[PBEsol] ordered Sc0.25Ga0.25Al0.5N [Cmmm], +1.5% axial strain in the [100] direction: strain-induced change in total energy = 2.393 meV/atom, axial stress under uniaxial loading (tensile positive) = 5.361 GPa
[rVV10] alpha-MgCl2, +1.8% [1-100]/[11-20] shear strain: strain-induced change in total energy = 0.595 meV/atom, τ = 0.474 GPa